ZrTiC2 (101) surface in C2/m
functional: r2SCAN
surface energy per unit area: 1.7 J/m^2

GaAl31N32 in P-43m
functional: r2SCAN
volume: 10 Å3/atom

YCoGa in Pnma
functional: r2SCAN
shear modulus of elasticity: 48 GPa
E: 121 GPa

SbAsSe3 in P2_1/c
functional: HSE06+D3
computed bandgap: 1.3 eV

MgZn2S3 (010) surface in Cmc2_1
functional: r2SCAN
surface energy per unit area: 0.5 J/m^2

Zr3TiMn8 in P3m1
functional: r2SCAN
volume: 16 Å3/atom

Ho2MgTe4 in Fd-3m
functional: r2SCAN
shear modulus of elasticity: 16 GPa
E: 42 GPa

Bi2P4O13 in C2/c
functional: r2SCAN+rVV10
heat of formation: -2.2 eV atom⁻¹